DFT results

[DD-PBE0 on HSE06 geometries] diamond cubic Si in Fd-3m, vacancy of Si next to a vacancy of Si, charge +1, spin 1/2, about C2h symmetry, nucleus: Si with 4 Si at 2.36 Å, 5.88 Å from the atom with the most spin, mean of 2 alike (remark: the ground state is unsure; not the lowest state that a search found): N↑ − N↓ in the atom's Voronoi cell = 0.008 electrons
[PBEsol on HSE06 geometries] 4H-SiC in P63mc, hexagonal, defect pair of O on the C site and a missing Si atom, 4H polytype, charge +1, spin 3/2, on the hexagonal site of C and the quasi-cubic site of Si, about Cs symmetry, nucleus: Si with 4 C at 1.83 to 1.89 Å, 1.83 Å from the atom with the most spin, mean of 2 alike (remark: a state with opposed spins is lower; not HSE06's ground state): N↑ − N↓ in the atom's Voronoi cell = 0.014 electrons
[DD-PBE0 on HSE06 geometries] β-Si3N4 in P63/m, hexagonal, Ti at an interstitial site, charge +2, spin 1, about S6 symmetry, nucleus: Si with 4 N at 1.72 to 1.75 Å, 4.54 Å from the atom with the most spin, mean of 6 alike: N↑ − N↓ in the atom's Voronoi cell = 0.001 electrons
[PBEsol on HSE06 geometries] monoclinic ZrO2, Cl on the O site, charge 0, spin 1/2, on the O site with 3 Zr at a mean 2.09 Å, about C1 symmetry, nucleus: Zr with 7 O at 2.06 to 2.30 Å, 5.58 Å from the atom with the most spin: N↑ − N↓ in the atom's Voronoi cell = 0.008 electrons
[HSE] monoclinic HfO2 in P21/c, monoclinic, C at an interstitial site, charge -1, spin 1/2, about C1 symmetry, nucleus: Hf with 7 O at 2.11 to 2.31 Å and 1 C at 2.17 Å, 2.17 Å from the atom with the most spin (remark: this charge is never the stable one): N↑ − N↓ in the atom's Voronoi cell = 0.021 electrons, p contribution to the site's PAW-sphere spin magnetisation = 0.001 electrons, d-orbital spin population in the atom's PAW sphere = 0.013 electrons
[HSE] wurtzite GaN, Ni at an interstitial site, charge +2, spin 1, about C3v symmetry, nucleus: Ni with 6 N at 2.08 to 2.33 Å and 6 Ga at 2.29 to 2.63 Å, part of the defect and with the most spin: N↑ − N↓ in the atom's Voronoi cell = 1.524 electrons, integrated s spin density inside the atomic PAW sphere = 0.001 electrons, p contribution to the site's PAW-sphere spin magnetisation = 0.001 electrons, d-orbital spin population in the atom's PAW sphere = 1.512 electrons
[DD-PBE0 on HSE06 geometries] α-quartz SiO2 in P3221, Ir on Si's site, charge +2, spin 1/2, about C2 symmetry, nucleus: Si with 4 O at 1.58 to 1.74 Å, 3.2 Å from the atom with the most spin, mean of 2 alike: N↑ − N↓ in the atom's Voronoi cell = 0.002 electrons